Simulation summary

| Formula | Case | Method | Remark | Result |
|---|---|---|---|---|
| CO2* → CO* + O* on Rh(111) precovered with 9.9 × 10¹⁴ CO cm⁻² | surface cell area 1.01 nm² | harmonic transition-state theory on rev-vdW-DF2 | this method missed its lab check on clean surfaces' barriers; the barrier may be too high, as the path starts above the reactants' lowest state | log₁₀ of the forward rate constant k_f (s⁻¹) at 200 °C -2.7; log₁₀ of the forward rate constant k_f (s⁻¹) at 300 °C -0.3; log₁₀ of the forward rate constant k_f (s⁻¹) at 400 °C 1.4; lg(k_rev/s⁻¹) at 300 °C, site-normalised, unit coverages 3.7; log10(reaction probability per collision from the gas) at 300 °C, site blocking by the layer ignored -13.0 |
| BN* dissociation to B* and N* on the Al-terminated Al3Ta(110) surface | - | harmonic transition-state theory on rev-vdW-DF2 | this method missed its lab check on barriers | log₁₀ of the forward rate constant k_f (s⁻¹) at 200 °C -6.9; log₁₀ of the forward rate constant k_f (s⁻¹) at 300 °C -3.4; log₁₀ of the forward rate constant k_f (s⁻¹) at 400 °C -1.0; lg(k_rev/s⁻¹) at 300 °C, site-normalised, unit coverages 9.1 |
| the reaction cyclo[CH2CH2CH2CH2CH]* → cyclo[CH2CH2CH2CHCH]* + H* on Si-terminated tetragonal MoSi2(112) | - | harmonic transition-state theory on r2SCAN+rVV10//rev-vdW-DF2 | the same calculation in rev-vdW-DF2 missed its lab check on barriers; the barrier may be too low, as DFT didn't follow the whole path | log₁₀ of the forward rate constant k_f (s⁻¹) at 200 °C -4.2; log₁₀ of the forward rate constant k_f (s⁻¹) at 300 °C -1.2; log₁₀ of the forward rate constant k_f (s⁻¹) at 400 °C 0.9; lg(k_rev/s⁻¹) at 300 °C, site-normalised, unit coverages -0.4 |
| CH3C(CH3)O* + O* -> CH3C(CH2)O* + OH* on Cu (111) | - | harmonic transition-state theory on rev-vdW-DF2 | this method missed its lab check on barriers; a lower minimum lies just before the saddle | log10(k_f/s⁻¹) at 200 °C, per site at unit coverages 11.8; log10(k_f/s⁻¹) at 300 °C, per site at unit coverages 11.7; log10(k_f/s⁻¹) at 400 °C, per site at unit coverages 11.7 |
| reaction Mo(PhEt)2* → Mo(cyclo[C(CHCH3)CHCHCHCHCH])(PhEt)* + H* on Mo(321) | PhEt: ethylbenzene | harmonic transition-state theory on RPBE//rev-vdW-DF2 | - | log₁₀ of the forward rate constant k_f (s⁻¹) at 200 °C 5.7; log₁₀ of the forward rate constant k_f (s⁻¹) at 300 °C 6.8; log₁₀ of the forward rate constant k_f (s⁻¹) at 400 °C 7.7; log10 of the reactive sticking coefficient at 300 °C 0.0 |
| reaction Ru(EtCp)2* → Ru(cyclo[C(CHCH3)CHCHCHCH])(EtCp)* + H* on Ru(0001) | - | harmonic transition-state theory on r2SCAN+rVV10//rev-vdW-DF2 | the same calculation in rev-vdW-DF2 missed its lab check on barriers | log₁₀ of the forward rate constant k_f (s⁻¹) at 200 °C 10.2; log₁₀ of the forward rate constant k_f (s⁻¹) at 300 °C 10.8; log₁₀ of the forward rate constant k_f (s⁻¹) at 400 °C 11.1; lg(k_rev/s⁻¹) at 300 °C, site-normalised, unit coverages -9.3; log10 of the reactive sticking coefficient at 300 °C 0.0 |
| CH3CHC(O)CHCCC* + O* -> CH2CHC(O)CHCCC* + OH* on Ir (211) | - | harmonic transition-state theory on rev-vdW-DF2 | this method missed its lab check on barriers | log10(k_f/s⁻¹) at 200 °C, per site at unit coverages -6.9; log10(k_f/s⁻¹) at 300 °C, per site at unit coverages -3.5; log10(k_f/s⁻¹) at 400 °C, per site at unit coverages -1.1; lg(k_rev/s⁻¹) at 300 °C, site-normalised, unit coverages -5.0 |
| the reaction SiH* → H* + Si* on Co(0001) | - | harmonic transition-state theory on optB88-vdW//rev-vdW-DF2 | the same calculation in rev-vdW-DF2 missed its lab check on barriers; the saddle is mainly another motion than the bond's breaking | log₁₀ of the forward rate constant k_f (s⁻¹) at 200 °C 7.9; log₁₀ of the forward rate constant k_f (s⁻¹) at 300 °C 8.8; log₁₀ of the forward rate constant k_f (s⁻¹) at 400 °C 9.5; lg(k_rev/s⁻¹) at 300 °C, site-normalised, unit coverages 7.9 |